Sr2Cu3Al6, slab model of the (10-10) surface, about 13 Å thick (on the ordered crystal's own axes), with Au for the outermost Cu
functional: GGA-PBEsol
⟨d_NN⟩: 2.600 Å
vertical height h between the lowest and highest atoms: 11.46 Å
nearest-neighbour distance from a substitution site to the rest of the slab: 2.450 Å

MgZr2Au3, slab model of the (101) surface, about 12 Å thick ({301} on the underlying tetragonal axes), with Ag for the outermost Au
functional: r²SCAN
E_vac − E_F: 3.79 eV

Zr2ZnN [R-3m]
functional: PET-OMat-S (machine-learned potential)
lowest Γ-point phonon frequency excluding acoustic modes (imaginary reported as negative): 118.2 cm^-1

Sr2Mg2SiGe [P4mm], neutral N interstitial, 24-atom cell, from the pure elements
functional: r²SCAN+D3(BJ)-ATM
formation energy: -0.42 eV

Ca2Ir2Ga [Immm], (100) surface, 6.0 Å film
functional: LDA
calculated E_gap: 0.00 eV

ZrNiCuZn [F-43m], neutral Ni vacancy, 32-atom cell
functional: GGA-PBEsol
density of states within about 0.4 eV of the Fermi energy: 0.684 states/eV per atom

Mg3Y3Pt2Al [P-62m], (10-10) surface, 19.3 Å film
functional: HSE06
remark: doubtful
density of states within about 0.2 eV of the Fermi energy: 0.597 states/eV per atom

YB6 [Pm-3m]
functional: HISS+SOC
density of states within about 0.4 eV of the Fermi energy: 0.108 states/eV per atom